Calculated properties

When the gas-phase dissociative ionization e⁻ + Co(O)H → CoO + H⁺ + 2 e⁻ is calculated with B2GP-PLYP-D3(BJ)//ωB97X-D3(BJ) (remark: not checked against measurements; spin-contaminated), the 0 K thermochemical limit for the reaction is 16.69 eV.
When Cl⁺ fragment ion production via e⁻ + HfClBr2 → HfBr2 + Cl⁺ + 2e⁻ in the gas phase is calculated with PBE0-D3(BJ)//ωB97X-D3(BJ) (remark: not checked against measurements), the 0 K thermochemical limit for the reaction is 18.20 eV.
We ran CCSD(T)//ωB97X-D3(BJ) on the gas-phase dissociative electron attachment e⁻ + Hf(vinyl)Cl3 → Hf(vinyl)Cl2⁻ + Cl (remark: not checked against measurements) and found that its 0 K thermochemical limit for the reaction is 3.84 eV.
When the gas-phase ion-pair formation e⁻ + Sn(OH)(OiPr) → Sn(OiPr)⁺ + OH⁻ + e⁻ is calculated with CCSD(T)//ωB97X-D3(BJ) (remark: not checked against measurements), the 0 K thermochemical limit for the reaction is 8.66 eV.
We ran ωB97M-V//ωB97X-D3(BJ) on the gas-phase dissociative ionization e⁻ + Ta(OEt) → Ta⁺ + OEt + 2 e⁻ (remark: not checked against measurements; an atom's spin-orbit lowering may be too small; a structure keeps a stray imaginary mode) and found that its 0 K thermochemical limit for the reaction is 11.92 eV.
We ran r2SCAN-D4//ωB97X-D3(BJ) on the reaction CF3COOH(g) + e⁻ → CF3⁻(g) + HOCO⁺(g) + e⁻ (parent molecule: trifluoroacetic acid) (remark: not checked against measurements) and found that its 0 K thermochemical limit for the reaction is 10.20 eV.
We ran B2GP-PLYP-D3(BJ)//ωB97X-D3(BJ) on the gas-phase dissociative electron attachment e⁻ + GeHF2Cl → GeF2Cl + H⁻ (remark: not checked against measurements) and found that its 0 K thermochemical limit for the reaction is 2.95 eV.
When the AlF⁺ + O + 2e⁻ channel in electron ionization of gaseous AlOF is calculated with PBE0-D3(BJ)//ωB97X-D3(BJ) (remark: not checked against measurements), the 0 K thermochemical limit for the reaction is 13.54 eV.
When the gas-phase dissociative ionization e⁻ + BCl(OEt) → B(OEt)⁺ + Cl + 2 e⁻ is calculated with CCSD(T)//ωB97X-D3(BJ) (remark: not checked against measurements), the 0 K thermochemical limit for the reaction is 11.87 eV.
We ran CCSD(T)//ωB97X-D3(BJ) on the gas-phase dissociative ionization e⁻ + COI2 → CI2⁺ + O + 2 e⁻ (remark: not checked against measurements) and found that its 0 K thermochemical limit for the reaction is 15.37 eV.
When the gas-phase ion-pair dissociation e⁻ + RuOCl4 → RuOCl3⁺ + Cl⁻ + e⁻ is calculated with r2SCAN-D4//ωB97X-D3(BJ) (remark: not checked against measurements), the 0 K thermochemical limit for the reaction is 7.51 eV.
When the gas-phase dissociative electron attachment e⁻ + ZnCl2(OMe2) → ZnCl2⁻ + Me2O is calculated with r2SCAN-D4//ωB97X-D3(BJ) (remark: not checked against measurements), the 0 K thermochemical limit for the reaction is -0.48 eV.
We ran ωB97M-V//ωB97X-D3(BJ) on the gas-phase dissociative ionization e⁻ + PH(NMe2) → PH⁺ + NMe2 + 2 e⁻ (remark: not checked against measurements) and found that its 0 K thermochemical limit for the reaction is 12.95 eV.
We ran CCSD(T)//ωB97X-D3(BJ) on the gas-phase ion-pair dissociation e⁻ + WHF → WH⁺ + F⁻ + e⁻ (remark: not checked against measurements) and found that its 0 K thermochemical limit for the reaction is 10.23 eV.
We ran r2SCAN-D4//ωB97X-D3(BJ) on gas-phase dissociative attachment (e + HfH3(SH) → SH + HfH3⁻) (remark: not checked against measurements; a ground state's spin is unsure) and found that its 0 K thermochemical limit for the reaction is 3.68 eV.
We ran ωB97M-V//ωB97X-D3(BJ) on the gas-phase dissociative electron attachment e⁻ + ZrCl2(OMe) → ZrCl2 + OCH3⁻ (remark: not checked against measurements) and found that its 0 K thermochemical limit for the reaction is 3.77 eV.
We ran B2GP-PLYP-D3(BJ)//ωB97X-D3(BJ) on the gas-phase dissociative ionization e⁻ + SiCl2(OMe2) → SiCl(OMe2) + Cl⁺ + 2 e⁻ (remark: not checked against measurements) and found that its 0 K thermochemical limit for the reaction is 17.27 eV.
We ran r2SCAN-D4//ωB97X-D3(BJ) on RuCl(CO)⁻ formation by electron attachment to gas-phase RuCl2(CO) with loss of a neutral chlorine atom (remark: not checked against measurements) and found that its 0 K thermochemical limit for the reaction is 1.07 eV.
We ran B2GP-PLYP-D3(BJ)//ωB97X-D3(BJ) on the gas-phase ion-pair formation e⁻ + HfCp2Br → HfCp2⁺ + Br⁻ + e⁻ (remark: not checked against measurements) and found that its 0 K thermochemical limit for the reaction is 6.97 eV.
We ran B2GP-PLYP-D3(BJ)//ωB97X-D3(BJ) on the gas-phase dissociative electron attachment e⁻ + TiCpCl2 → TiCpCl + Cl⁻ (remark: not checked against measurements) and found that its 0 K thermochemical limit for the reaction is 0.98 eV.
We ran B2GP-PLYP-D3(BJ)//ωB97X-D3(BJ) on the gas-phase dissociative ionization e⁻ + mmp → Me2CO + CH2OMe⁺ + 2 e⁻ (parent molecule: 1-methoxy-2-methyl-2-propoxyl radical) (remark: not checked against measurements) and found that its 0 K thermochemical limit for the reaction is 6.79 eV.
When the gas-phase ion-pair formation e⁻ + GeMe3(NHMe) → GeMe2(NHMe)⁺ + CH3⁻ + e⁻ is calculated with r2SCAN-D4//ωB97X-D3(BJ) (remark: not checked against measurements), the 0 K thermochemical limit for the reaction is 8.99 eV.
We ran ωB97M-V//ωB97X-D3(BJ) on the gas-phase dissociative electron attachment e⁻ + SnH3(SiMe3) → SnH3⁻ + SiMe3 (remark: not checked against measurements) and found that its 0 K thermochemical limit for the reaction is 1.13 eV.
We ran ωB97M-V//ωB97X-D3(BJ) on the gas-phase dissociative ionization e⁻ + Ta(OMe)3 → Ta(OMe)2 + OCH3⁺ (rearranged) + 2 e⁻ (remark: not checked against measurements; a ground state's spin is unsure) and found that its 0 K thermochemical limit for the reaction is 11.87 eV.
We ran PBE0-D3(BJ)//ωB97X-D3(BJ) on the gas-phase dissociative ionization e⁻ + Rh(OMe)3 → Rh(OMe)2 + OCH3⁺ (rearranged) + 2 e⁻ (remark: not checked against measurements) and found that its 0 K thermochemical limit for the reaction is 9.46 eV.
We ran PBE0-D3(BJ)//ωB97X-D3(BJ) on the gas-phase dissociative ionization e⁻ + HfHF3 → HfF3 + H⁺ + 2 e⁻ (remark: not checked against measurements) and found that its 0 K thermochemical limit for the reaction is 16.90 eV.
We ran B2GP-PLYP-D3(BJ)//ωB97X-D3(BJ) on the gas-phase dissociative ionization e⁻ + Ir(Me-amd)(C2H4) → Ir(C2H4)⁺ + Me-amd + 2 e⁻ (Me-amd: N,N'-dimethylacetamidinato) (remark: not checked against measurements) and found that its 0 K thermochemical limit for the reaction is 11.47 eV.
When the gas-phase dissociative ionization e⁻ + Co(allyl)(CO) → Co(allyl)⁺ + CO + 2 e⁻ is calculated with ωB97M-V//ωB97X-D3(BJ) (remark: not checked against measurements; spin-contaminated), the 0 K thermochemical limit for the reaction is 8.28 eV.
We ran B2GP-PLYP-D3(BJ)//ωB97X-D3(BJ) on Br⁺ fragment ion production via e⁻ + MoBr2 → MoBr + Br⁺ + 2e⁻ in the gas phase (remark: not checked against measurements) and found that its 0 K thermochemical limit for the reaction is 15.03 eV.
When TiH2⁻ formation by electron attachment to gas-phase TiH2F with loss of a neutral fluorine atom is calculated with PBE0-D3(BJ)//ωB97X-D3(BJ) (remark: not checked against measurements; a ground state's spin is unsure), the 0 K thermochemical limit for the reaction is 5.51 eV.
When the gas-phase dissociative ionization e⁻ + BH2Ph → BH2⁺ + Ph + 2 e⁻ is calculated with r2SCAN-D4//ωB97X-D3(BJ) (remark: not checked against measurements), the 0 K thermochemical limit for the reaction is 13.36 eV.
When the gas-phase dissociative electron attachment e⁻ + SiH2Me → SiHMe⁻ + H is calculated with r2SCAN-D4//ωB97X-D3(BJ) (remark: not checked against measurements), the 0 K thermochemical limit for the reaction is 2.17 eV.